Calculated properties

## α-cristobalite SiO2(101) with a single-silanol density of 4.9 nm⁻², band of the symmetric Hf-O stretch of O bonded to C and Hf (mixed with the O-C stretch of CH3 bonded to O; one mode per cell) at the reacting site after the step O-Hf(OMe)3* + H2S → O-Hf(OMe)2(SH)* + MeOH (earlier: Hf(OMe)4 monomer binds at O-H and loses OMe as MeOH), 1.6 nm² per periodic cell
r²SCAN+rVV10 results
remark: the product may have lower forms; less sure, as it couples to atoms that were held
proportion of the band due to the named motion: 65 %

## RuTi (space group Pm-3m, cubic), point defect Ga(Ti)
DFT-r2SCAN results
remark: not checked against measurements
defect formation energy of dissolved Ga, chemical potentials fixed by bulk Ga and bulk Ti: 0.24 eV

## diamond cubic Si (space group Fd-3m), Au on Si's site next to interstitial Cr, charge +1, spin 1, about C3v symmetry, nucleus: Cr with 9 Si at 2.49 to 2.77 Å and 1 Au at 2.59 Å, part of the defect and with the most spin
DD-PBE0 on HSE06 geometries results
remark: not checked against measurements; may be spin-contaminated
⁵³Cr quadrupolar coupling constant CQ: 1.31 MHz

## α-Al2O3 (space group R-3c), Ca on Al's site next to interstitial H, charge +1, spin 1/2, about C1 symmetry, nucleus: O with 3 Al at 1.85 to 1.94 Å, 1 Ca at 2.08 Å and 1 O at 2.10 Å, 2.1 Å from the atom with the most spin
DFT-HSE06 results
oxygen-17 hyperfine interaction tensor eigenvalue closest to zero: -17.0 MHz
¹⁷O principal hyperfine coupling constant (middle by magnitude): -17.5 MHz
oxygen-17 hyperfine interaction tensor eigenvalue farthest from zero: -208 MHz
core correction A1c to the ¹⁷O Fermi-contact hyperfine coupling: 52.7 MHz

## adsorbed CH3NCH on Pt(111)
rev-vdW-DF2 results
d_min(C–Pt), adsorbate C to surface Pt: 1.96 Å
d_min(N–Pt), adsorbate N to surface Pt: 2.04 Å
C–H bond length in the adsorbate: 1.10 Å
maximum C-N bond length within the adsorbate: 1.46 Å

## H3PO4-mediated Si–O bond scission in aqueous Si(OH)3-OHf(OH)3 (a molecular model of hafnium silicate), 3 added explicit waters, c(etchant) = 1 mol/L, along the associative path
PBE0-D3(BJ)/SMD//B3LYP-D4 results
remark: this method missed its lab check; includes the metal's uptake of water; the metal may hold too few waters; forms with a further bridge, which can be much lower, were left out
G_rel of the 4th TS (Si–O bond-breaking step, 25 °C, separated reactants as reference): 16.6 kJ mol⁻¹

## monoclinic ZrO2, (F(O)–Y(Zr)) defect complex, charge -1, spin 1/2, on the O site with 3 Zr at a mean 2.09 Å, about C1 symmetry, nucleus: Zr with 7 O at 2.05 to 2.30 Å, 3.31 Å from the atom with the most spin
PBEsol on HSE06 geometries results
remark: hardly checked against measurements for such a metal; much of the isotropic part may be the PAW potential's error; the isotropic part is numerically unsure by about 3 MHz; the orbital term is left out, and may be large; the isotropic part lacks core polarization
isotropic hyperfine parameter a for zirconium-91: 9.93 MHz

## gaseous HfCpCl2, name: dichloro(cyclopentadienyl)hafnium
binary-encounter-Bethe (BEB) theory on G0W0 levels//ωB97X-D3(BJ) results
remark: not checked against measurements
total EI cross section (50 eV): 22.4 Å²
total EI cross section (70 eV): 23.3 Å²
total EI cross section (100 eV): 22.3 Å²
total EI cross section (200 eV): 17.3 Å²
total EI cross section (500 eV): 9.97 Å²
total EI cross section (1000 eV): 6.00 Å²